DFT results

Task: estimate the PBEsol on r2SCAN+rVV10 geometries result for a shorted metal-ferroelectric-metal structure of Pca2_1 Hf0.5Zr0.5O2(111) with Ru(0001) as top and bottom electrodes (6 cation planes thick, ordered alloy, hcp Ru strained to fit the film, abrupt single-domain model, polarization counted from cubic fluorite, with 1/2 H added for each outermost cation at its top interface, at the top electrode) (remark: the same calculation in r2SCAN+rVV10 missed its lab check; includes any change in the interface's bonding).
Answer: Φn(P away from electrode) − Φn(P toward electrode) -0.05 eV

Task: estimate the RPBE on r2SCAN+rVV10 geometries result for a shorted parallel-plate capacitor made of (0001)-oriented WZ Al0.67Sc0.33N and (111)-oriented, titanium-terminated TiN electrodes (8 cation planes thick, ordered alloy with zigzag chains of the rarer cation, at +2% biaxial strain, rock-salt TiN strained to fit the film, abrupt single-domain model) (remark: the same calculation in r2SCAN+rVV10 missed its lab check; includes any change in the interface's bonding).
Answer: Φn(P away from electrode) − Φn(P toward electrode) -0.97 eV

Q: What does LDA on r2SCAN+rVV10 geometries give for a T-phase (P4mm) BaTiO3 (001) layer between two grounded Fe (001) contacts (TiO2-terminated film of 17 cation planes, bcc Fe electrodes coherently strained to the film, sharp interfaces, monodomain) (remark: the same calculation in r2SCAN+rVV10 missed its lab check; carriers spilled into the film in r2SCAN+rVV10, so barriers and fields reflect a pinned band edge, not the interface; includes any change in the interface's bonding)?
A: The Φn(P away from electrode) − Φn(P toward electrode) is 0.28 eV.

Task: estimate the LDA on r2SCAN+rVV10 geometries result for a short-circuited MoN(0001)/ZrO2(111)/MoN(0001) capacitor with a polar Pca2_1 film and Mo-terminated electrodes (single-domain slab with 6 cation planes, MoN in the NiAs structure strained to fit it, atomically abrupt interfaces, polarization measured from the cubic fluorite structure) (remark: the same calculation in r2SCAN+rVV10 missed its lab check; includes any change in the interface's bonding).
Answer: Φn(P away from electrode) − Φn(P toward electrode) 0.18 eV

Task: estimate the RPBE on r2SCAN+rVV10 geometries result for a T-phase (P4mm) PbZr0.5Ti0.5O3 (001) layer between two grounded Cu (001) contacts (17 cation planes thick, ending in PbO, ordered alloy, fcc Cu strained to fit the film, single domain) (remark: the same calculation in r2SCAN+rVV10 missed its lab check; an interface reacted; includes any change in the interface's bonding).
Answer: Φn(P away from electrode) − Φn(P toward electrode) 0.13 eV

Q: What does TASK on r2SCAN+rVV10 geometries give for (0001)-oriented wurtzite AlN between shorted (111)-oriented rhodium electrodes (8-cation-layer film, fcc Rh electrodes strained to the film's lattice, monodomain, sharp interfaces) (remark: the same calculation in r2SCAN+rVV10 missed its lab check; includes any change in the interface's bonding)?
A: The Φn(P away from electrode) − Φn(P toward electrode) is 0.10 eV.

Task: estimate the LDA on r2SCAN+rVV10 geometries result for a shorted capacitor of polar (Pca21) ZrO2 (111) between N-ended VN(111) electrodes (6 cation planes thick, rock-salt VN strained to fit the film, abrupt single-domain model, polarization counted from cubic fluorite) (remark: the same calculation in r2SCAN+rVV10 missed its lab check; the electrode is strained by up to 6.5%; an electrode reconstructed; includes any change in the interface's bonding).
Answer: Φn(P away from electrode) − Φn(P toward electrode) -0.32 eV

Q: What does r2SCAN+rVV10 give for a shorted capacitor of polar (Pca21) Hf0.5Zr0.5O2 (001) between Ti-ended TiN(111) electrodes (6 cation planes thick, ordered alloy, rock-salt TiN strained to fit the film, abrupt single-domain model, polarization counted from cubic fluorite) (remark: this method missed its lab check; the film is so thin that its interfaces distort its middle; includes any change in the interface's bonding)?
A: The Φn(P away from electrode) − Φn(P toward electrode) is 0.35 eV, the n-type SBH difference between polarization states (away from minus toward the electrode, scaled to large film thickness) is 0.44 eV and the effective screening length λ_eff is 0.036 angstrom.

Task: estimate the r2SCAN+rVV10 result for a shorted capacitor of wurtzite Al0.67Sc0.33N (0001) on Pt(111) and under Al(111) (8 cation planes thick, ordered alloy with zigzag chains of the rarer cation, fcc Pt and fcc Al strained to fit the film, abrupt single-domain model, at the bottom electrode) (remark: this method missed its lab check; an electrode reconstructed; includes any change in the interface's bonding).
Answer: Φn(P away from electrode) − Φn(P toward electrode) -0.53 eV, n-type SBH difference between polarization states (away from minus toward the electrode, scaled to large film thickness) -0.52 eV and effective screening length λ_eff -0.022 angstrom

Task: estimate the r2SCAN+rVV10 result for (0001)-oriented wurtzite AlN between shorted (111)-oriented aluminum electrodes (10-cation-layer film, fcc Al electrodes strained to the film's lattice, monodomain, sharp interfaces) (remark: this method missed its lab check; an electrode reconstructed; includes any change in the interface's bonding).
Answer: Φn(P away from electrode) − Φn(P toward electrode) -0.09 eV, n-type SBH difference between polarization states (away from minus toward the electrode, scaled to large film thickness) -0.09 eV and effective screening length λ_eff -0.003 angstrom

Task: estimate the PBEsol with a finer k-mesh on r2SCAN+rVV10 geometries result for a shorted capacitor of wurtzite GaN (0001) between Ag(111) electrodes (8 cation planes thick, fcc Ag strained to fit the film, abrupt single-domain model) (remark: the same calculation in r2SCAN+rVV10 missed its lab check; includes any change in the interface's bonding).
Answer: Φn(P away from electrode) − Φn(P toward electrode) 0.79 eV

Task: estimate the r2SCAN+rVV10 result for a shorted metal-ferroelectric-metal structure of Pca2_1 Hf0.5Zr0.5O2(001) with Mo(110) as top and bottom electrodes (8 cation planes thick, ordered alloy, bcc Mo strained to fit the film, abrupt single-domain model, polarization counted from cubic fluorite, with La in place of all the outermost cations and 1/2 O removed for each outermost cation at its top interface, at the bottom electrode) (remark: this method missed its lab check; includes any change in the interface's bonding).
Answer: Φn(P away from electrode) − Φn(P toward electrode) 0.12 eV, n-type SBH difference between polarization states (away from minus toward the electrode, scaled to large film thickness) 0.14 eV and effective screening length λ_eff 0.011 angstrom

Q: What does r2SCAN+rVV10 give for (0001)-oriented wurtzite Al0.67Sc0.33N between shorted (001)-oriented aluminum electrodes (8 cation layers thick, ordered alloy with minority cations in zigzag chains, fcc Al strained to match the film, abrupt interfaces, single domain) (remark: this method missed its lab check; an electrode reconstructed; includes any change in the interface's bonding)?
A: The Φn(P away from electrode) − Φn(P toward electrode) is -0.65 eV, the n-type SBH difference between polarization states (away from minus toward the electrode, scaled to large film thickness) is -0.62 eV and the effective screening length λ_eff is -0.026 angstrom.

Q: What does RPBE on r2SCAN+rVV10 geometries give for a T-phase (P4mm) PbTiO3 (001) layer between two grounded Pt (001) contacts (17 cation planes thick, ending in TiO2, fcc Pt strained to fit the film, abrupt single-domain model, with Zr in place of all the outermost cations at its top interface, at the top electrode) (remark: the same calculation in r2SCAN+rVV10 missed its lab check; a band edge is near the Fermi level in r2SCAN+rVV10, so carriers may spill into the film; includes any change in the interface's bonding)?
A: The Φn(P away from electrode) − Φn(P toward electrode) is -1.17 eV.

Q: What does LDA on r2SCAN+rVV10 geometries give for a shorted capacitor of tetragonal (P4mm) BaTiO3 (001) between SrO-ended SrRuO3(001) electrodes (17 cation planes thick, ending in TiO2, at -2.2% biaxial strain, cubic perovskite SrRuO3 strained to fit the film, abrupt single-domain model) (remark: the same calculation in r2SCAN+rVV10 missed its lab check; sensitive to spin; a band edge is near the Fermi level in r2SCAN+rVV10, so carriers may spill into the film; includes any change in the interface's bonding)?
A: The Φn(P away from electrode) − Φn(P toward electrode) is 1.13 eV.

Task: estimate the RPBE on r2SCAN+rVV10 geometries result for a shorted capacitor of tetragonal (P4mm) BaTiO3 (001) between Ir-ended IrAl(001) electrodes (16 cation planes thick, ending in TiO2 below and BaO above, CsCl-type IrAl strained to fit the film, abrupt single-domain model, at the top electrode) (remark: the same calculation in r2SCAN+rVV10 missed its lab check; the electrode is strained by up to 6.2%; a band edge may be pinned at the Fermi level; carriers spilled into the film in r2SCAN+rVV10, so barriers and fields reflect a pinned band edge, not the interface; includes any change in the interface's bonding).
Answer: Φn(P away from electrode) − Φn(P toward electrode) -0.88 eV

Task: estimate the RPBE on r2SCAN+rVV10 geometries result for a short-circuited RuAl(110)/wurtzite GaN(0001)/RuAl(110) capacitor (8-cation-layer film, RuAl electrodes (CsCl structure) strained to the film's lattice, monodomain, sharp interfaces) (remark: the same calculation in r2SCAN+rVV10 missed its lab check; the electrode is strained by up to 7.6%; includes any change in the interface's bonding).
Answer: Φn(P away from electrode) − Φn(P toward electrode) -0.38 eV

Task: estimate the LDA on r2SCAN+rVV10 geometries result for a shorted parallel-plate capacitor made of (0001)-oriented WZ Al0.67Sc0.33N and (111)-oriented, titanium-terminated TiC electrodes (8-cation-layer film, minority cations ordered in zigzag chains, NaCl-type TiC electrodes strained to the film's lattice, monodomain, sharp interfaces) (remark: the same calculation in r2SCAN+rVV10 missed its lab check; the electrode is strained by up to 7.1%; a band edge is near the Fermi level in r2SCAN+rVV10, so carriers may spill into the film; includes any change in the interface's bonding).
Answer: Φn(P away from electrode) − Φn(P toward electrode) 0.36 eV

Q: What does TASK on r2SCAN+rVV10 geometries give for a short-circuited ZrN(111)/HfO2(001)/ZrN(111) capacitor with a polar Pca2_1 film and N-terminated electrodes (8 cation layers, rock-salt ZrN strained to match the film, abrupt interfaces, single domain, polarization referenced to cubic fluorite) (remark: the same calculation in r2SCAN+rVV10 missed its lab check; the electrode is strained by up to 6.9%; an electrode reconstructed; includes any change in the interface's bonding)?
A: The Φn(P away from electrode) − Φn(P toward electrode) is -1.33 eV.

Task: estimate the PBEsol on r2SCAN+rVV10 geometries result for t-KNbO3(001) (space group P4mm) between Ru-terminated RuAl(001) electrodes in short circuit (17 cation layers, NbO2-terminated, CsCl-type RuAl strained to match the film, abrupt interfaces, single domain) (remark: the same calculation in r2SCAN+rVV10 missed its lab check; the electrode is strained by up to 5.8%; sensitive to the k-mesh; carriers spilled into the film in r2SCAN+rVV10, so barriers and fields reflect a pinned band edge, not the interface; includes any change in the interface's bonding).
Answer: Φn(P away from electrode) − Φn(P toward electrode) 0.75 eV

Task: estimate the r2SCAN+rVV10 result for FE ZrO2(111) (Pca2_1) between (111)-oriented nickel plates with no voltage across them (6 cation layers thick, fcc Ni strained to match the film, abrupt interfaces, single domain, polarization referenced to cubic fluorite) (remark: this method missed its lab check; includes any change in the interface's bonding).
Answer: Φn(P away from electrode) − Φn(P toward electrode) -0.11 eV, n-type SBH difference between polarization states (away from minus toward the electrode, scaled to large film thickness) -0.11 eV and effective screening length λ_eff -0.015 angstrom

Task: estimate the LDA on r2SCAN+rVV10 geometries result for (0001)-oriented wurtzite AlN between shorted (110)-oriented palladium electrodes (8-cation-layer film, fcc Pd electrodes strained to the film's lattice, monodomain, sharp interfaces) (remark: the same calculation in r2SCAN+rVV10 missed its lab check; includes any change in the interface's bonding).
Answer: Φn(P away from electrode) − Φn(P toward electrode) 0.83 eV

Q: What does PBEsol on r2SCAN+rVV10 geometries give for a short-circuited NiSi2(001)/ZrO2(001)/NiSi2(001) capacitor with a ferroelectric Pca2_1 film and Ni-terminated electrodes (single-domain film of 8 cation layers, abrupt interfaces, fluorite NiSi2 coherently strained to the film, cubic fluorite as the polarization reference) (remark: the same calculation in r2SCAN+rVV10 missed its lab check; the electrode is strained by up to 5.8%; includes any change in the interface's bonding)?
A: The Φn(P away from electrode) − Φn(P toward electrode) is -0.15 eV.

Q: What does spin-polarized r2SCAN+rVV10 on geometries relaxed without spin give for a shorted parallel-plate capacitor made of (0001)-oriented WZ Al0.67Sc0.33N and (001)-oriented, aluminum-terminated CoAl electrodes (8 cation monolayers, alloy ordered with zigzag chains of the minor cation, misfit taken up by straining the CsCl-type CoAl, atomically abrupt interfaces, no domain walls) (remark: the same calculation in r2SCAN+rVV10 missed its lab check; sensitive to spin; includes any change in the interface's bonding)?
A: The Φn(P away from electrode) − Φn(P toward electrode) is -0.66 eV.